Calculated properties

Formula, Space group, Method, Remark, Result, experiment
CaCl2, P42/nmc, r2SCAN+rVV10, -, formation energy per atom -2.77 eV per atom, CaCl2 (Pnnm): formation enthalpy -795 kJ/mol (298.15 K)
tetragonal NaZnAs, #129, HSE06 hybrid DFT, -, calculated electronic band gap 1.22 eV, -
SrSmNiO4, I4mm, r2SCAN meta-GGA, 4f moments left out; the magnetic order is undecided, largest atomic magnetic moment 0.97 Bohr magnetons; saturation magnetization 0.13 T; Fermi-level spin polarization magnitude 100 %; FM stabilisation energy against the most favourable competing order -1 meV per magnetic atom, -
NaScIn2Cl6, Fm-3m, r2SCAN+rVV10, -, m_e* 2.90 m₀, -